Simulation summary

Q: What does r²SCAN give for tetragonal PtNi9V2 (space group P4/mmm, #123)?
A: The occupation n_3d per V atom is 3.9, the DOS-weighted average of E − EF over occupied V 3d states is -2.90 eV, the occupation n_3d per Ni atom is 8.8, the DOS-weighted average of E − EF over occupied Ni 3d states is -2.26 eV, the occupation n_5d per Pt atom is 9.1 and the DOS-weighted average of E − EF over occupied Pt 5d states is -3.63 eV.

Task: estimate the r²SCAN result for orthorhombic ZnPtSi (space group Pnma, #62).
Answer: occupation n_5d per Pt atom 9.0, DOS-weighted average of E − EF over occupied Pt 5d states -4.79 eV, occupation n_3d per Zn atom 10, DOS-weighted average of E − EF over occupied Zn 3d states -7.87 eV, occupation n_3p per Si atom 3.0 and DOS-weighted average of E − EF over occupied Si 3p states -4.55 eV

Q: What does r2SCAN+rVV10 give for CsHgIn2Br8 (space group R-3)?
A: The occupation n_5p per Cs atom is 6.0, the cesium 5p band centre (filled states only, valence band top at zero) is -8.24 eV, the occupation n_5d per Hg atom is 10, the mercury 5d band centre (filled states only, valence band top at zero) is -6.00 eV, the occupation n_5s per In atom is 0.9 and the indium 5s band centre (filled states only, valence band top at zero) is -7.37 eV.

Q: What does r²SCAN give for tetragonal AlZrSc2O (space group P4/mmm, #123)?
A: The occupation n_3d per Sc atom is 1.8, the DOS-weighted average of E − EF over occupied Sc 3d states is -2.16 eV, the occupation n_4d per Zr atom is 3.2, the DOS-weighted average of E − EF over occupied Zr 4d states is -1.89 eV, the occupation n_3p per Al atom is 2.6 and the DOS-weighted average of E − EF over occupied Al 3p states is -2.34 eV.

Q: What does r²SCAN give for TbPd2Sn (space group Fm-3m)?
A: The occupation n_5d per Tb atom is 2.1, the DOS-weighted average of E − EF over occupied Tb 5d states is -2.91 eV, the occupation n_4d per Pd atom is 9.3, the DOS-weighted average of E − EF over occupied Pd 4d states is -3.22 eV, the occupation n_5s per Sn atom is 1.3 and the DOS-weighted average of E − EF over occupied Sn 5s states is -7.87 eV.

Q: What does r2SCAN+U give for cubic Np3SrK4O12 (space group Im-3m, #229)?
A: The occupation n_2p per O atom is 4.7 and the oxygen 2p band centre (filled states only, valence band top at zero) is -1.96 eV.

Task: estimate the r²SCAN result for hexagonal Ga3Pd2Ca3Ge (space group P-62m, #189).
Answer: occupation n_4s per Ge atom 1.4, DOS-weighted average of E − EF over occupied Ge 4s states -8.47 eV, occupation n_4p per Ge atom 3.0 and DOS-weighted average of E − EF over occupied Ge 4p states -3.30 eV

Q: What does r2SCAN+rVV10 give for monoclinic C14H15FeNO2 (space group P2_1, #4)?
A: The occupation n_2p per N atom is 3.7, the nitrogen 2p band centre (filled states only, valence band top at zero) is -3.79 eV, the occupation n_1s per H atom is 0.7, the hydrogen 1s band centre (filled states only, valence band top at zero) is -6.61 eV, the occupation n_3d per Fe atom is 6.7 and the iron 3d band centre (filled states only, valence band top at zero) is -0.59 eV.

Q: What does r²SCAN give for trigonal Ce2CN4 (space group P-3m1, #164)?
A: The occupation n_5d per Ce atom is 1.8, the cerium 5d band centre (filled states only, valence band top at zero) is -3.29 eV, the occupation n_4f per Ce atom is 0.9, the cerium 4f band centre (filled states only, valence band top at zero) is -1.27 eV, the occupation n_2p per C atom is 1.9 and the carbon 2p band centre (filled states only, valence band top at zero) is -5.54 eV.

Task: estimate the r2SCAN+rVV10 result for monoclinic Th2Tl3NaSe6 (space group C2/m, #12).
Answer: occupation n_4p per Se atom 4.6 and selenium 4p band centre (filled states only, valence band top at zero) -2.08 eV

Task: estimate the r²SCAN result for monoclinic Sn5Mg (space group C2/m, #12).
Answer: occupation n_5s per Sn atom 1.7, DOS-weighted average of E − EF over occupied Sn 5s states -6.60 eV, occupation n_5p per Sn atom 2.5 and DOS-weighted average of E − EF over occupied Sn 5p states -3.28 eV

Q: What does r²SCAN give for rhombohedral Sn2Ru3S2 (space group R-3m, #166)?
A: The occupation n_3p per S atom is 4.3 and the DOS-weighted average of E − EF over occupied S 3p states is -4.36 eV.

Q: What does r2SCAN+rVV10 give for rhombohedral EuCaPBr (space group R3m, #160)?
A: The occupation n_5d per Eu atom is 1.4, the DOS-weighted average of E − EF over occupied Eu 5d states is -3.84 eV, the occupation n_4f per Eu atom is 6.9, the DOS-weighted average of E − EF over occupied Eu 4f states is -0.17 eV, the occupation n_3p per P atom is 4.4 and the DOS-weighted average of E − EF over occupied P 3p states is -2.31 eV.

Q: What does r²SCAN give for trigonal NpAc3P2N8 (space group P-3m1, #164)?
A: The occupation n_6d per Ac atom is 1.2, the actinium 6d band centre (filled states only, valence band top at zero) is -3.38 eV, the occupation n_5f per Ac atom is 0.4, the actinium 5f band centre (filled states only, valence band top at zero) is -2.86 eV, the occupation n_6d per Np atom is 1.8 and the neptunium 6d band centre (filled states only, valence band top at zero) is -4.81 eV.

Q: What does r²SCAN give for Sn2(PO4)2(SO4) (space group Cc)?
A: The occupation n_5s per Sn atom is 0.6, the tin 5s band centre (filled states only, valence band top at zero) is -8.73 eV, the occupation n_5p per Sn atom is 0.9, the tin 5p band centre (filled states only, valence band top at zero) is -6.14 eV, the occupation n_3p per P atom is 1.0 and the phosphorus 3p band centre (filled states only, valence band top at zero) is -4.94 eV.

Task: estimate the r²SCAN result for tetragonal AgCrY2C (space group P4/mmm, #123).
Answer: occupation n_2p per C atom 3.4 and DOS-weighted average of E − EF over occupied C 2p states -2.85 eV

Q: What does r²SCAN give for cubic In14Co7Zr9 (space group Fm-3m, #225)?
A: The occupation n_4d per Zr atom is 3.1, the DOS-weighted average of E − EF over occupied Zr 4d states is -2.24 eV, the occupation n_3d per Co atom is 7.9, the DOS-weighted average of E − EF over occupied Co 3d states is -1.96 eV, the occupation n_5s per In atom is 1.1 and the DOS-weighted average of E − EF over occupied In 5s states is -5.77 eV.

Q: What does r²SCAN give for Sr6ZnIr2O12 (space group C2/m)?
A: The occupation n_3d per Zn atom is 9.9, the zinc 3d band centre (filled states only, valence band top at zero) is -5.13 eV, the occupation n_5d per Ir atom is 6.3, the iridium 5d band centre (filled states only, valence band top at zero) is -4.58 eV, the occupation n_2p per O atom is 5.2 and the oxygen 2p band centre (filled states only, valence band top at zero) is -3.11 eV.

Q: What does r²SCAN give for CuCrGeS4 (space group Imma)?
A: The occupation n_3d per Cu atom is 9.7, the copper 3d band centre (filled states only, valence band top at zero) is -1.98 eV, the occupation n_3d per Cr atom is 4.7, the chromium 3d band centre (filled states only, valence band top at zero) is -2.51 eV, the occupation n_4s per Ge atom is 1.3 and the germanium 4s band centre (filled states only, valence band top at zero) is -9.51 eV.

Q: What does r²SCAN give for rhombohedral AlCu2PtSc4 (space group R-3m, #166)?
A: The occupation n_3d per Sc atom is 1.9, the DOS-weighted average of E − EF over occupied Sc 3d states is -2.12 eV, the occupation n_5d per Pt atom is 9.0, the DOS-weighted average of E − EF over occupied Pt 5d states is -4.03 eV, the occupation n_3d per Cu atom is 9.7 and the DOS-weighted average of E − EF over occupied Cu 3d states is -3.22 eV.

Q: What does r2SCAN+rVV10 give for rhombohedral RhNiSr2 (space group R3m, #160)?
A: The occupation n_3d per Ni atom is 8.9, the DOS-weighted average of E − EF over occupied Ni 3d states is -1.50 eV, the occupation n_4d per Rh atom is 8.8 and the DOS-weighted average of E − EF over occupied Rh 4d states is -2.07 eV.

Task: estimate the r²SCAN result for tetragonal Al2AuY2 (space group P4/mbm, #127).
Answer: occupation n_4d per Y atom 2.1, DOS-weighted average of E − EF over occupied Y 4d states -1.53 eV, occupation n_5d per Au atom 9.5, DOS-weighted average of E − EF over occupied Au 5d states -4.85 eV, occupation n_3p per Al atom 2.4 and DOS-weighted average of E − EF over occupied Al 3p states -2.19 eV

Task: estimate the r2SCAN+rVV10 result for rhombohedral YTl2KBr6 (space group R3, #146).
Answer: occupation n_4p per Br atom 5.5 and bromine 4p band centre (filled states only, valence band top at zero) -1.35 eV

Q: What does r2SCAN+rVV10 give for monoclinic PaY2Cs2Se6 (space group C2/m, #12)?
A: The occupation n_5p per Cs atom is 6.0, the cesium 5p band centre (filled states only, valence band top at zero) is -9.62 eV, the occupation n_4d per Y atom is 1.7, the occupation n_6d per Pa atom is 2.4, the occupation n_5f per Pa atom is 1.8 and the protactinium 5f band centre (filled states only, valence band top at zero) is -1.04 eV.

Q: What does r2SCAN+rVV10 give for monoclinic TlLiCsBr3 (space group P2_1/m, #11)?
A: The occupation n_5p per Cs atom is 6.0, the cesium 5p band centre (filled states only, valence band top at zero) is -7.18 eV, the occupation n_6s per Tl atom is 1.9, the thallium 6s band centre (filled states only, valence band top at zero) is -3.27 eV, the occupation n_6p per Tl atom is 0.8 and the occupation n_4p per Br atom is 5.6.

Task: estimate the r²SCAN result for Ba2MgRuO6 (space group Fm-3m).
Answer: occupation n_5p per Ba atom 5.9, DOS-weighted average of E − EF over occupied Ba 5p states -10.82 eV, occupation n_4d per Ru atom 5.5, DOS-weighted average of E − EF over occupied Ru 4d states -4.85 eV, occupation n_2p per O atom 5.1 and DOS-weighted average of E − EF over occupied O 2p states -2.64 eV

Task: estimate the r2SCAN+rVV10 result for triclinic C9H21Cl2N3OPt (space group P-1, #2).
Answer: occupation n_2p per N atom 3.6, nitrogen 2p band centre (filled states only, valence band top at zero) -6.28 eV, occupation n_1s per H atom 0.6, hydrogen 1s band centre (filled states only, valence band top at zero) -5.78 eV, occupation n_5d per Pt atom 8.6 and platinum 5d band centre (filled states only, valence band top at zero) -1.64 eV

Q: What does r2SCAN+rVV10 give for triclinic C15H9BrMnN3O3 (space group P-1, #2)?
A: The occupation n_2p per N atom is 3.6, the nitrogen 2p band centre (filled states only, valence band top at zero) is -5.80 eV, the occupation n_1s per H atom is 0.7, the hydrogen 1s band centre (filled states only, valence band top at zero) is -6.47 eV, the occupation n_4p per Br atom is 5.5 and the bromine 4p band centre (filled states only, valence band top at zero) is -1.51 eV.

Q: What does r2SCAN+rVV10 give for triclinic C6H2ClLi2N9 (space group P1, #1)?
A: The occupation n_2p per C atom is 1.8, the carbon 2p band centre (filled states only, valence band top at zero) is -6.33 eV, the occupation n_2p per N atom is 3.6, the nitrogen 2p band centre (filled states only, valence band top at zero) is -3.83 eV, the occupation n_1s per H atom is 0.5 and the hydrogen 1s band centre (filled states only, valence band top at zero) is -7.75 eV.

Q: What does r²SCAN give for orthorhombic Sc4YLa (space group Cmcm, #63)?
A: The occupation n_5d per La atom is 2.9, the DOS-weighted average of E − EF over occupied La 5d states is -1.17 eV, the occupation n_4f per La atom is 0.1, the DOS-weighted average of E − EF over occupied La 4f states is -0.42 eV, the occupation n_4d per Y atom is 2.3 and the DOS-weighted average of E − EF over occupied Y 4d states is -1.05 eV.

Q: What does r²SCAN give for Y5Rh5Ga (space group Cmcm)?
A: The occupation n_4d per Y atom is 1.9, the DOS-weighted average of E − EF over occupied Y 4d states is -2.30 eV, the occupation n_4d per Rh atom is 8.5, the DOS-weighted average of E − EF over occupied Rh 4d states is -2.46 eV, the occupation n_4s per Ga atom is 1.2 and the DOS-weighted average of E − EF over occupied Ga 4s states is -7.11 eV.

Q: What does r²SCAN give for tetragonal Rh5Y2SiB2 (space group P4/mbm, #127)?
A: The occupation n_4d per Y atom is 2.1, the DOS-weighted average of E − EF over occupied Y 4d states is -3.51 eV, the occupation n_4d per Rh atom is 8.3, the DOS-weighted average of E − EF over occupied Rh 4d states is -3.21 eV, the occupation n_3p per Si atom is 2.8 and the DOS-weighted average of E − EF over occupied Si 3p states is -3.99 eV.